Calculated properties

transition state of the gas-phase reaction MoH2Cp2 + Si(OCH3)(OSiH3)3 → MoH(OSi(OSiH3)3)Cp2 + CH4, singlet path, step 1 of 2; second reactant: a molecular model of a methoxy group; surface modeled: silica / ωB97X-D3(BJ) / absolute frequency of the imaginary mode 1126 cm^-1 / length of the additional Mo-C bond between the two reactants 3.22 Å / Mayer bond order of the additional Mo–C bond between the two reactants 0.15 / Hirshfeld charge of the first reactant fragment 0.31 e
O vacancy near the HfO2/Ga-terminated GaAs(001) interface, 0.4 Å into the amorphous HfO2 from interface 2, the lower cation-terminated (001) face of GaAs against HfO2, at a site bonded to 2 Ga + 1 Hf / TASK (remark: one site in one model; a lower structure may be missing; the same calculation in HSE06 missed its lab check) / Hubbard U of the defect level, U_eff, with q = +1 as the middle charge state -0.64 eV
surface reaction PF2O_ads → PFO_ads + F_ads on single-crystal Co(0001) / RPBE//rev-vdW-DF2 (remark: not checked against measurements) / energy of reaction with all species adsorbed separately 0.38 eV
GeO2 glass, reaction Ge-O + HCl → Ge-Cl + H-O of one molecule with one Ge-O bond, one representative site, d(Ge–O) = 1.74 Å, ∠Ge–O–Ge = 126°, attacked Ge bound to 4 O, leaving O to 2 Ge / r2SCAN+rVV10 (remark: this method missed its lab check on reaction energies; a learned potential made the glass; the attacked bond doesn't fully break) / reaction energy relative to the gas-phase molecule and the pristine glass (negative = exothermic) 0.55 eV
grain-boundary diffusion of Hf along the (11-22)[1-100] symmetric tilt boundary of hcp Ru / RPBE (remark: the same calculation in r2SCAN missed its lab check) / E_seg relative to the most stable bulk Ru site (negative = bound) -0.52 eV
w-aluminium nitride, pair made of substitutional Ga on the Al site and substitutional C on the N site, charge 0, spin 1/2, about C1 symmetry, nucleus: Al with 3 N at 1.87 to 1.89 Å and 1 C at 2.04 Å, 2.04 Å from the atom with the most spin / HSE06 hybrid DFT / ²⁷Al C_Q 10.5 MHz / asymmetry parameter of the electric-field-gradient (EFG) tensor 0.21 / net unpaired spin inside the atomic Voronoi polyhedron 0.088 electrons / s-orbital spin population in the atom's PAW sphere 0.007 electrons / PAW-sphere p spin population of the atom 0.041 electrons / d contribution to the site's PAW-sphere spin magnetisation 0.016 electrons
bare InP(110), Cl atom (bonded to In of the surface) of reacted Si2Cl6 (split into Cl5Si2 (on P) and Cl (on In)), coverage 0.68 per nm² / PBEsol ΔSCF on r2SCAN+rVV10 geometries (remark: its lab check passed, but had no case like this; other products may be lower) / E_B(Cl 2p3/2) (adsorbate-free surface E_vac = 0, calibrated to one experimental line) 202.64 eV
a shorted capacitor of wurtzite ZnO (0001) between N-ended VN(111) electrodes, 8 cation planes thick, rock-salt VN strained to fit the film, abrupt single-domain model / r2SCAN+rVV10 (remark: not checked against measurements; an electrode reconstructed) / mid-film ε_⊥ (vs. bulk clamped to the film's in-plane lattice) -0.3 %
amorphous Si3N4 with NH2 and NH surface densities of 4.3 and 4.3 nm⁻², etch step (*N)Si(OH)3 + H2O(g) → *NH + Si(OH)4(g) (H2O breaking the last Si-N back bond; once the site has reacted with 2 H2O), at the Si atom initially coordinated to three O at 1.63, 1.64 and 1.64 Å and one N at 1.71 Å, breaking the 1.71 Å bond, 1.16 nm² supercell / HSE06-D3(BJ)//r2SCAN+rVV10 (remark: not checked against measurements; its edge-sharing tetrahedra may be unusually reactive; one patch of a glass that a learned potential made; one site of one small amorphous model; the surface is metastable, as it has a lower form) / energy of reaction for infinitely separated reactants and products 0.73 eV / ΔE_rxn from isolated reactants to adsorbed products (before desorption) -0.02 eV / E_des of the gaseous product 0.75 eV
gaseous PH2(hmds)⁻, doublet, in loosely held pieces, anion of: (bis(trimethylsilyl)amino)phosphine / ωB97X-D3(BJ) (remark: the ion is at best metastable) / zero-point vibrational energy (ZPVE) 6.626 eV
(100)-oriented orthorhombic Hf0.5Zr0.5O2 on amorphous SiO2, Zr atom (bonded to 1 H at 2.00 Å and 6 O at 2.06 to 2.20 Å; bonded to the added H; 1.6 Å into the orthorhombic Hf0.5Zr0.5O2 from the interface) at an O vacancy with added 2 H (charge +2; at the interface) in a stack / r2SCAN ΔSCF on HSE06 geometries (remark: atoms' shifts narrowly missed their lab check; one small model of the interface; the alloy is an ordered stand-in) / Zr 3d BE shift with respect to the mean line of pristine o-Hf0.5Zr0.5O2 0.43 eV
otherwise H-terminated 4H-SiC(0001), reaction H(g) + CH3* → CH2* + H2(g) (abstraction by a radical) at a surface Si atom, neighbouring Si atom carrying H, lateral cell area 0.98 nm² / ωB97M-V//r2SCAN+rVV10 with a CCSD(T) cluster correction (remark: r2SCAN+rVV10 missed its lab check on barriers) / forward reaction barrier from the adsorbed state 0.53 eV / E_TS − E(separated reactants) 0.55 eV / backward barrier from the adsorbed products 0.69 eV / max(E_j − E_i) over all states i and later states j of the reaction path, including the desorbed state 0.55 eV
amorphous gallium zinc oxide with an atomic Ga:Zn ratio of 1:1, Zn atom (bonded to 4 O; 3.45 Å from the defect) at an O vacancy (charge +2; the missing O was bonded to 2 Ga and 1 Zn; nearest metals Ga at 2.7 Å, Ga at 3.2 Å, Ga at 3.3 Å, Zn at 3.4 Å and Ga at 3.5 Å) / HSE06 on r2SCAN geometries (remark: such values missed their lab check; a learned potential made the glass; includes a lasting rearrangement of the glass) / ⁶⁷Zn NQCC (C_Q) 14.2 MHz
the gas-phase ligand exchange MoF5 + SiCl4 → MoClF4 + SiCl3F / transition-state theory with Eckart tunneling on ωB97M-V//ωB97X-D3(BJ) (remark: not checked against measurements) / log10 P_rxn (per collision, T = 100 °C, high-pressure limit) -10.2 / log10 P_rxn (per collision, T = 200 °C, high-pressure limit) -9.2 / log10 P_rxn (per collision, T = 300 °C, high-pressure limit) -8.6 / log10 P_rxn (per collision, T = 400 °C, high-pressure limit) -8.1
cubic ruthenium monosilicide (Pm-3m, cubic), Os dissolved, Δμ_i ≤ 0 and vacancy E_f ≥ 0 as the only bounds on the rich limits, no limits from other compounds / optB86b-vdW on r2SCAN geometries (remark: the same calculation in r2SCAN missed its lab check; may not be converged with the cell's size; this route is in doubt) / activation energy for Si-vacancy-mediated diffusion at equilibrium under Ru-rich conditions, referenced to the most stable site 4.46 eV / activation energy for Si-vacancy-mediated diffusion at equilibrium under Si-rich conditions, referenced to the most stable site 6.26 eV
trigonal Ni2Al3 intermetallic (P-3m1, trigonal), P bound to the Al vacancy, most favorable of the nonequivalent Al sites, P surrounded by 5 Ni and 6 Al atoms / PBEsol on rescaled r2SCAN geometries (remark: not checked against measurements; includes the vacancy's move to another kind of site) / interstitial P–vacancy binding energy without zero-point correction (positive = attractive) 3.48 eV / vacancy trap binding energy for the phosphorus interstitial (attraction positive, r2SCAN ZPVE included) 3.49 eV
Co at the Al site of the Σ3 (112) symmetric tilt grain boundary about [1-10] in L1₂ Al3Sc, solute coverage 1.22 atoms/nm² / r2SCAN + Landauer transport (remark: this method missed its lab check on pure metals' clean boundaries; what a magnetic solute adds depends strongly on the functional; the functionals differ on the solute's moment; may not be converged) / RA_↑ 4.14 fΩ m² / spin-down specific resistance 4.06 fΩ m²
the reaction SiH(CH3)3* → Si(CH3)3* + H* on Mo(110) precovered with 8.0 Cl per nm², 1.12 nm² cell / RPBE//rev-vdW-DF2 (remark: the layer rearranges into a higher form than its reference, and a lower one may exist; the clean surface's value is doubtful) / transition-state destabilization relative to the clean surface, both energies referenced to the gas (positive = less stable) 1.15 eV
amorphous indium gallium oxide with an atomic In:Ga ratio of 1:5, Ga atom (bonded to 6 O; 3.62 Å from the defect) at an O vacancy (charge +2; the missing O was bonded to 3 Ga; nearest metals Ga at 1.9 Å, Ga at 1.9 Å, Ga at 2.0 Å, Ga at 3.5 Å and Ga at 3.6 Å) / HSE06 on r2SCAN geometries (remark: such values missed their lab check; a learned potential made the glass) / ⁷¹Ga NMR quadrupolar coupling parameter C_Q -21.8 MHz
dissociation of adsorbed cyclo[CH2CH2CH2CH2CH2CH2] into adsorbed cyclo[CH2CH2CH2CH2CH2CH] and adsorbed H on the Si/Ti-terminated C54-TiSi2(131) slab (axis convention a < b < c) / optB88-vdW//rev-vdW-DF2 (remark: not checked against measurements) / energy of reaction with all species adsorbed separately 0.29 eV
zinc-blende gallium monophosphide (F-43m, cubic), substitutional Au on the Ga site, ground-state configuration in each charge state / HSE06 hybrid DFT (remark: not checked against measurements) / relaxation volume for q = -2, E_F at the VBM 3.4 Å³ / V_rel (q = -2, E_F = CBM) 9.8 Å³ / strain derivative of the defect formation energy, dE_f/dε, for biaxial tension in the (001) plane, q = -2, E_F at the VBM -21 meV/% / strain coefficient of the formation energy for uniaxial stress along [110], tension positive, charge state q = -2, E_F = VBM -10 meV/%
MoF5* + SiI3* → MoF4* + SiFI3* on Si-terminated h-MoSi2(10-11) / optB88-vdW//rev-vdW-DF2 (remark: the same calculation in rev-vdW-DF2 missed its lab check; the surface itself rearranges; an adsorbate has partly split; the path's real top is probably higher; only an estimate, as no saddle converged) / activation energy relative to the separately adsorbed reactants 1.59 eV
amorphous gallium zinc oxide with an atomic Ga:Zn ratio of 1:2, O atom (neighbours Ga at 1.83 Å (which has 4 O), Ga at 1.83 Å (4 O), Ga at 2.08 Å (5 O)), pristine, quenched model 1, 1 eV broadening, energies calibrated against the measured ZnO peak / r2SCAN with half a core hole (remark: not checked against measurements; a learned potential made the glass) / O K-edge absorption intensity at the top of peak 1 of 4 (as a cross section) 1.08 Mb / oxygen K-edge photoabsorption cross section at peak 2 of 4 0.85 Mb / O K-edge absorption cross section at the 3rd of 4 peaks 0.90 Mb / O K-edge absorption cross section at the 4th of 4 peaks 0.43 Mb
amorphous In-Ga-Zn oxide (In:Ga:Zn = 2:3:1), In atom (bonded to 6 O; 3.69 Å from the defect) at an O vacancy (charge +2; the missing O was bonded to 1 In and 2 Ga; nearest metals Ga at 1.9 Å, In at 2.0 Å, Ga at 2.2 Å, In at 2.9 Å and Ga at 3.6 Å) / HSE06 on r2SCAN geometries (remark: such values missed their lab check, which had only other elements; a learned potential made the glass; includes a lasting rearrangement of the glass; the sign means little, as η is near 1) / ¹¹⁵In NMR quadrupolar coupling parameter C_Q 99 MHz